According to r2SCAN shifted to the HSE06 gap, F7PbYb (P21, No. 4) has a threshold energy for direct absorption of 1 per micrometer of 4.97 eV, a computed blueshift of the absorption onset from the bandgap of 0.01 eV, a threshold energy for direct absorption of 10 per micrometer of 6.89 eV, a direct-transition absorption coefficient α(589 nm) of 0.00 per μm and a theoretical maximum power conversion efficiency of a 0.5 μm thick solar cell from direct absorption of 0.0 %.
At the r2SCAN+rVV10 shifted to the HSE06 gap level, CsP2PuS7 (P21/c, No. 14) shows a threshold energy for direct absorption of 1 per micrometer of 3.20 eV, a computed blueshift of the absorption onset from the bandgap of 0.03 eV, a threshold energy for direct absorption of 10 per micrometer of 5.09 eV, a direct-transition absorption coefficient α(589 nm) of 0.00 per μm and a theoretical maximum power conversion efficiency of a 0.5 μm thick solar cell from direct absorption of 1.9 %.
According to r2SCAN+rVV10 shifted to the HSE06 gap, K2S6Y2Zr (C2/m, No. 12) has a threshold energy for direct absorption of 1 per micrometer of 3.50 eV, a computed blueshift of the absorption onset from the bandgap of 0.67 eV, a threshold energy for direct absorption of 10 per micrometer of 3.61 eV, a direct-transition absorption coefficient α(589 nm) of 0.00 per μm and a theoretical maximum power conversion efficiency of a 0.5 μm thick solar cell from direct absorption of 1.1 %.
At the r2SCAN+rVV10 shifted to the HSE06 gap level, C15H10Cl3NO2 (P-1, No. 2) shows a threshold energy for direct absorption of 1 per micrometer of 3.51 eV, a computed blueshift of the absorption onset from the bandgap of 0.08 eV, a threshold energy for direct absorption of 10 per micrometer of 3.51 eV, a direct-transition absorption coefficient α(589 nm) of 0.00 per μm and a theoretical maximum power conversion efficiency of a 0.5 μm thick solar cell from direct absorption of 1.2 %.
At the r2SCAN shifted to the HSE06 gap level, As2O7SrZn (P21/c, No. 14) shows a threshold energy for direct absorption of 1 per micrometer of 5.62 eV, a computed blueshift of the absorption onset from the bandgap of 0.51 eV, a threshold energy for direct absorption of 10 per micrometer of 6.26 eV, a direct-transition absorption coefficient α(589 nm) of 0.00 per μm and a theoretical maximum power conversion efficiency of a 0.5 μm thick solar cell from direct absorption of 0.0 %.
According to r2SCAN+U shifted to the HSE06 gap, F6MgNi2 (P-31m, No. 162) has a threshold energy for direct absorption of 1 per micrometer of 6.41 eV, a computed blueshift of the absorption onset from the bandgap of 0.01 eV, a threshold energy for direct absorption of 10 per micrometer of 8.13 eV, a direct-transition absorption coefficient α(589 nm) of 0.00 per μm and a theoretical maximum power conversion efficiency of a 0.5 μm thick solar cell from direct absorption of 0.0 %.
At the r2SCAN+rVV10 shifted to the HSE06 gap level, AuRbS3Th (Cmcm, No. 63) shows a threshold energy for direct absorption of 1 per micrometer of 3.26 eV, a computed blueshift of the absorption onset from the bandgap of 0.10 eV, a threshold energy for direct absorption of 10 per micrometer of 3.70 eV, a direct-transition absorption coefficient α(589 nm) of 0.00 per μm and a theoretical maximum power conversion efficiency of a 0.5 μm thick solar cell from direct absorption of 2.5 %.
According to r2SCAN shifted to the HSE06 gap, Cm(OH)2Br (P21/m, No. 11) has a threshold energy for direct absorption of 1 per micrometer of 5.57 eV, a computed blueshift of the absorption onset from the bandgap of 0.08 eV, a threshold energy for direct absorption of 10 per micrometer of 5.80 eV, a direct-transition absorption coefficient α(589 nm) of 0.00 per μm and a theoretical maximum power conversion efficiency of a 0.5 μm thick solar cell from direct absorption of 0.0 %.
At the r2SCAN+rVV10 shifted to the HSE06 gap level, C10H10Cl2N2Si (P-1) shows a threshold energy for direct absorption of 1 per micrometer of 3.69 eV, a computed blueshift of the absorption onset from the bandgap of 0.12 eV, a threshold energy for direct absorption of 10 per micrometer of 3.97 eV, a direct-transition absorption coefficient α(589 nm) of 0.00 per μm and a theoretical maximum power conversion efficiency of a 0.5 μm thick solar cell from direct absorption of 0.6 %.
According to r2SCAN shifted to the HSE06 gap, rutile magnesium fluoride (P42/mnm, No. 136) has a threshold energy for direct absorption of 1 per micrometer of 9.79 eV, a computed blueshift of the absorption onset from the bandgap of 0.32 eV, a threshold energy for direct absorption of 10 per micrometer of 10.29 eV, a direct-transition absorption coefficient α(589 nm) of 0.00 per μm and a theoretical maximum power conversion efficiency of a 0.5 μm thick solar cell from direct absorption of 0.0 %.
At the r2SCAN shifted to the HSE06 gap level, O8Rb3Ta2Y (P-3m1, No. 164) shows a threshold energy for direct absorption of 1 per micrometer of 6.19 eV, a computed blueshift of the absorption onset from the bandgap of 0.30 eV, a threshold energy for direct absorption of 10 per micrometer of 6.74 eV, a direct-transition absorption coefficient α(589 nm) of 0.00 per μm and a theoretical maximum power conversion efficiency of a 0.5 μm thick solar cell from direct absorption of 0.0 %.
At the r2SCAN+rVV10 shifted to the HSE06 gap level, Cl6Tl3Y (C2, No. 5) shows a threshold energy for direct absorption of 1 per micrometer of 4.73 eV, a computed blueshift of the absorption onset from the bandgap of 0.11 eV, a threshold energy for direct absorption of 10 per micrometer of 4.95 eV, a direct-transition absorption coefficient α(589 nm) of 0.00 per μm and a theoretical maximum power conversion efficiency of a 0.5 μm thick solar cell from direct absorption of 0.0 %.
At the r2SCAN+rVV10 shifted to the HSE06 gap level, CsGeI6Nd (P312, No. 149) (remark: 4f levels left out) shows a threshold energy for direct absorption of 1 per micrometer of 3.50 eV, a computed blueshift of the absorption onset from the bandgap of 0.01 eV, a threshold energy for direct absorption of 10 per micrometer of 3.57 eV, a direct-transition absorption coefficient α(589 nm) of 0.00 per μm and a theoretical maximum power conversion efficiency of a 0.5 μm thick solar cell from direct absorption of 1.3 %.
According to r2SCAN shifted to the HSE06 gap, KBrO4 (Pnma) has a threshold energy for direct absorption of 1 per micrometer of 6.25 eV, a computed blueshift of the absorption onset from the bandgap of 0.62 eV, a threshold energy for direct absorption of 10 per micrometer of 6.76 eV, a direct-transition absorption coefficient α(589 nm) of 0.00 per μm and a theoretical maximum power conversion efficiency of a 0.5 μm thick solar cell from direct absorption of 0.0 %.
At the r2SCAN+U shifted to the HSE06 gap level, HfMnO6Sr2 (I4/m, No. 87) shows a threshold energy for direct absorption of 1 per micrometer of 3.81 eV, a computed blueshift of the absorption onset from the bandgap of 0.35 eV, a threshold energy for direct absorption of 10 per micrometer of 3.95 eV, a direct-transition absorption coefficient α(589 nm) of 0.00 per μm and a theoretical maximum power conversion efficiency of a 0.5 μm thick solar cell from direct absorption of 0.3 %.
According to r2SCAN+U shifted to the HSE06 gap, F6LiMgV (P42nm, No. 102) has a threshold energy for direct absorption of 1 per micrometer of 6.25 eV, a computed blueshift of the absorption onset from the bandgap of 2.56 eV, a threshold energy for direct absorption of 10 per micrometer of 7.28 eV, a direct-transition absorption coefficient α(589 nm) of 0.00 per μm and a theoretical maximum power conversion efficiency of a 0.5 μm thick solar cell from direct absorption of 0.1 %.
At the r2SCAN+rVV10 shifted to the HSE06 gap level, C4H10N4O6 (P21/c, No. 14) shows a threshold energy for direct absorption of 1 per micrometer of 4.96 eV, a computed blueshift of the absorption onset from the bandgap of 0.05 eV, a threshold energy for direct absorption of 10 per micrometer of 5.89 eV, a direct-transition absorption coefficient α(589 nm) of 0.00 per μm and a theoretical maximum power conversion efficiency of a 0.5 μm thick solar cell from direct absorption of 0.0 %.
According to r2SCAN+rVV10 shifted to the HSE06 gap, KUH2Br8 (P-1) has a threshold energy for direct absorption of 1 per micrometer of 3.40 eV, a computed blueshift of the absorption onset from the bandgap of 0.45 eV, a threshold energy for direct absorption of 10 per micrometer of 3.61 eV, a direct-transition absorption coefficient α(589 nm) of 0.00 per μm and a theoretical maximum power conversion efficiency of a 0.5 μm thick solar cell from direct absorption of 1.6 %.
At the r2SCAN shifted to the HSE06 gap level, B5O10YZn (P21/c, No. 14) shows a threshold energy for direct absorption of 1 per micrometer of 7.75 eV, a computed blueshift of the absorption onset from the bandgap of 0.48 eV, a threshold energy for direct absorption of 10 per micrometer of 8.20 eV, a direct-transition absorption coefficient α(589 nm) of 0.00 per μm and a theoretical maximum power conversion efficiency of a 0.5 μm thick solar cell from direct absorption of 0.0 %.
According to r2SCAN+rVV10 shifted to the HSE06 gap, ReO3Cl (P21/c) has a threshold energy for direct absorption of 1 per micrometer of 5.16 eV, a computed blueshift of the absorption onset from the bandgap of 0.08 eV, a threshold energy for direct absorption of 10 per micrometer of 5.26 eV, a direct-transition absorption coefficient α(589 nm) of 0.00 per μm and a theoretical maximum power conversion efficiency of a 0.5 μm thick solar cell from direct absorption of 0.0 %.
At the r2SCAN+U+rVV10 shifted to the HSE06 gap level, C2H14F4N2O2V (P-1, No. 2) shows a threshold energy for direct absorption of 1 per micrometer of 6.87 eV, a computed blueshift of the absorption onset from the bandgap of 2.43 eV, a threshold energy for direct absorption of 10 per micrometer of 6.96 eV, a direct-transition absorption coefficient α(589 nm) of 0.00 per μm and a theoretical maximum power conversion efficiency of a 0.5 μm thick solar cell from direct absorption of 0.0 %.
At the r2SCAN shifted to the HSE06 gap level, BiFMgO2 (P4mm, No. 99) shows a threshold energy for direct absorption of 1 per micrometer of 3.98 eV, a computed blueshift of the absorption onset from the bandgap of 0.55 eV, a threshold energy for direct absorption of 10 per micrometer of 4.74 eV, a direct-transition absorption coefficient α(589 nm) of 0.00 per μm and a theoretical maximum power conversion efficiency of a 0.5 μm thick solar cell from direct absorption of 0.0 %.
According to r2SCAN+rVV10 shifted to the HSE06 gap, C15H11FN2O3S (P-1) has a threshold energy for direct absorption of 1 per micrometer of 3.50 eV, a computed blueshift of the absorption onset from the bandgap of 0.07 eV, a threshold energy for direct absorption of 10 per micrometer of 3.60 eV, a direct-transition absorption coefficient α(589 nm) of 0.00 per μm and a theoretical maximum power conversion efficiency of a 0.5 μm thick solar cell from direct absorption of 1.3 %.
According to r2SCAN shifted to the HSE06 gap, F7K2RbZn2 (I4/mmm, No. 139) has a threshold energy for direct absorption of 1 per micrometer of 8.03 eV, a computed blueshift of the absorption onset from the bandgap of 1.37 eV, a threshold energy for direct absorption of 10 per micrometer of 8.35 eV, a direct-transition absorption coefficient α(589 nm) of 0.00 per μm and a theoretical maximum power conversion efficiency of a 0.5 μm thick solar cell from direct absorption of 0.0 %.